compound & space group & case & theory & calculated E$_g$ [eV] \\
\hline
ordered Al$_{0.25}$Ga$_{0.75}$P$_{0.5}$As$_{0.5}$ & #160 & - & HSE06 & 2.0 \\
B$_5$Al$_3$PSb$_7$ & #25 & uniaxial strain ε = -0.8% along [100] & PBEsol & 0.0 \\
BaWO3 & Pm-3m & - & r2SCAN & 0.0 \\
C5H4N2S2 & P21/m & - & HSE06+D3(BJ) & 1.6 \\